{"formula": "TaWS2Te2", "sg": "P3m1", "case": "-2.4% biaxial strain in the (0001) plane", "xc": "HSE06+D3(BJ)", "calculated Eg [eV]": 0.00}
{"formula": "tetragonal Sr2Pt3ZnSb4", "sg": "P-4m2, tetragonal", "xc": "HISS+SOC", "calculated Eg [eV]": 0.00}
{"formula": "hexagonal CrMoRu6", "sg": "P-6m2, hexagonal", "case": "+3% strain along [11-20], no Poisson relaxation", "xc": "r²SCAN+SOC", "calculated Eg [eV]": 0.00}
{"formula": "Zr4SnSe10", "sg": "C2/m", "xc": "rev-vdW-DF2", "calculated Eg [eV]": 0.00}
{"formula": "Pb2HgS2Cl2", "sg": "C2/m", "case": "+1% biaxial strain in the (001) plane", "xc": "PBEsol", "remark": "doubtful: it relaxed to a cell whose proportions differ from the given one's by over 8%", "calculated Eg [eV]": 1.94}
{"formula": "orthorhombic MgCd5Se6", "sg": "C222, orthorhombic", "xc": "HSE06", "calculated Eg [eV]": 1.82}
{"formula": "orthorhombic ordered ZnGa0.5In0.5", "sg": "Pmma, orthorhombic", "case": "with the lattice vectors of Zn2GaAl", "xc": "r2SCAN", "calculated Eg [eV]": 0.00}
{"formula": "Rb2GeCl4", "sg": "C2/m", "xc": "RS-DDH", "calculated Eg [eV]": 4.74}